Simulation summary

## cubic germanium [Fd-3m, no. 227], carbon interstitial at the 30° Shockley partial, Burgers vector 1/6⟨112⟩, line along ⟨110⟩, glide plane (111), core structure: glide set, with its core atoms paired along the line, one defect per 16.1 Å of line
HSE06 on r2SCAN geometries results
remark: the same calculation in r2SCAN missed its lab check in Si; an electronic state is unsure
binding energy to the dislocation (positive = attractive) at a Fermi level 0.11 eV above the VBM: 1.43 eV
binding energy to the dislocation (positive = attractive) at a Fermi level 0.61 eV above the VBM: 1.92 eV

## InP [F-43m], interstitial H at the P core of the 30° Shockley partial, Burgers vector 1/6⟨112⟩, line along ⟨110⟩, glide plane (111), core structure: glide set, with its core atoms paired along the line, one defect per 16.7 Å of line
dielectric-dependent r2SCAN hybrid on r2SCAN geometries results
remark: the same calculation in r2SCAN missed its lab check in Si; includes the potential of a charged line, which depends on the cell
binding energy to the dislocation (positive = attractive) for a mid-gap Fermi level, charge state -1 at the core and +1 in the bulk: 0.88 eV

## cubic silicon carbide [F-43m, no. 216], Ga_Si at the Si core of the 90° Shockley partial dislocation, Burgers vector 1/6⟨112⟩, line along ⟨110⟩, glide plane (111), core structure: glide set, with the double-period reconstruction, one defect per 12.3 Å of line
dielectric-dependent r2SCAN hybrid on r2SCAN geometries results
remark: the same calculation in r2SCAN missed its lab check in Si
binding energy to the dislocation (positive = attractive) for a mid-gap Fermi level, charge state +1 at the core and -1 in the bulk: 1.01 eV

## GaAs [F-43m], Si on Ga's site at the perfect screw dislocation, Burgers vector 1/2⟨110⟩, line along ⟨110⟩, core structure: glide set, reconstructed with a double period, one defect per 16.0 Å of line
HSE06 on r2SCAN geometries results
remark: the same calculation in r2SCAN missed its lab check in Si
binding energy to the dislocation (positive = attractive) at a Fermi level 0.17 eV above the VBM: 0.19 eV
binding energy to the dislocation (positive = attractive) at a Fermi level 1.16 eV above the VBM: 0.98 eV

## cubic silicon [Fd-3m, no. 227], undissociated screw dislocation with interstitial Mn at its core,, Burgers vector 1/2⟨110⟩, line along ⟨110⟩, core structure: glide set, reconstructed with a double period, one defect per 15.4 Å of line
HSE06 on r2SCAN geometries results
remark: the same calculation in r2SCAN missed its lab check; the clean core has a lower form, which was corrected for
dislocation binding energy of the defect with charge +1, positive if attractive: 1.02 eV
dislocation binding energy of the defect with charge 0, positive if attractive: 1.14 eV

## cubic gallium phosphide [F-43m, no. 216], substitutional In on the Ga site at the P core of the Lomer edge dislocation, Burgers vector 1/2⟨110⟩, line along ⟨110⟩, glide plane (001), core structure: 5/7 ring, one defect per 15.4 Å of line
HSE06 on r2SCAN geometries results
remark: the same calculation in r2SCAN missed its lab check in Si; the crystal between the cell's cores is strongly sheared
binding energy to the dislocation (positive = attractive) at a Fermi level 0.37 eV above the VBM: 0.63 eV
binding energy to the dislocation (positive = attractive) at a Fermi level 1.59 eV above the VBM: 0.63 eV